Simulation summary

compound  space group  case  functional  oxygen-17 quadrupole coupling constant (QCC) [MHz]  atomic spin population (Voronoi partitioning) [electrons]
α-Al2O3  R-3c  Al-site Mg next to Al-site Mg, charge -1, spin 1/2, about C1 symmetry, nucleus: O with 3 Al at 1.84 to 1.92 Å and 1 Mg at 2.13 Å, 2.55 Å from the atom with the most spin  r²SCAN on HSE06 geometries  3.32  0.058
monoclinic HfO2  P21/c  C on O's site next to interstitial Cu, charge 0, spin 1/2, on the O site with 4 Hf at a mean 2.20 Å, about C1 symmetry, nucleus: O with 4 Hf at 2.11 to 2.27 Å, 2.73 Å from the atom with the most spin  r²SCAN on HSE06 geometries  0.74  0.018